When rhombohedral Ti2Ru3Sb2 (11-20) (space group No. 160) (8.7 Å thick) is calculated with r2SCAN+SOC (remark: doubtful: it includes the strain energy of another functional's geometry), the γ_surf is 1.8 J/m^2.

We ran DFT (LDA) on a sheet of GeO (space group Pca21) (2 layers) and found that its hole eff. mass (directional harmonic avg.) is 2.522 m₀.

We ran r2SCAN+D3(BJ) on a neutral Se vacancy (next to 1 Hf and 2 Zr) in Hf3ZrS4Se4 (space group P2/m) (24-atom cell) (remark: doubtful: the moment doesn't fit the electron count, so bands are partly filled on this k-mesh) and found that its total spin magnetic moment of the cell is 1.768 Bohr magnetons and its maximum local spin moment is 0.264 Bohr magnetons.

We ran DFT-r2SCAN on Re replacing Ti (ReTi) in L12 TiCo3 (space group No. 221) (1 of 8 replaced) (remark: doubtful) and found that its DOS within ~0.4 eV of EF is 0.818 states/eV per atom, its spin polarisation in the vicinity of the Fermi level is -74.54 %, its total spin magnetic moment of the cell is 19.54 Bohr magnetons and its maximum local spin moment is 1.250 Bohr magnetons.

We ran HLE17 on Tb3Y2Ru2O12 (space group C2/m) and found that its net spin moment is 1.2 μB/atom.

When cubic TbB12 (terbium dodecaboride) (space group No. 225) is calculated with DFT-r2SCAN, the DOS within ~0.4 eV of EF is 0.272 states/eV per atom and the maximum local spin moment is 6.045 Bohr magnetons.

We ran MS-B86bl on Mo replacing Cr (MoCr) in monoclinic CrAl5 (space group No. 15) (1 of 6 replaced) and found that its DOS within ~0.4 eV of EF is 0.348 states/eV per atom.

When Zn replacing Ni (ZnNi) (6-fold site) in cubic Ti4Ni7Ge6 (space group No. 229) (1 of 14 replaced) is calculated with DFT (LDA), the DOS within ~0.4 eV of EF is 0.872 states/eV per atom.